gaseous Ta(NEt)H3⁺, doublet, cation of: (ethylimido)trihydridotantalum by ωB97X-D3(BJ) → Hirshfeld charge q(Ta) 0.97 e, Hirshfeld charge on the ethylimido ligand 0.25 e, charge from Hirshfeld population analysis on each terminal H bound to the central Ta -0.07 e, Hirshfeld spin on Ta 0.14, Hirshfeld spin population on the ethylimido ligand 0.83, Hirshfeld spin population ρ<sub>spin</sub> of each single-atom H substituent on the central Ta 0
gaseous TaCl4(OSiMe3), name: tetrachloro(trimethylsiloxo)tantalum by ωB97X-D3(BJ) → Hirshfeld charge q(Ta) 0.69 e, lowest Cl Hirshfeld atomic charge -0.19 e, highest Hirshfeld charge on any Cl atom -0.15 e, Hirshfeld charge on the trimethylsiloxo ligand -0.01 e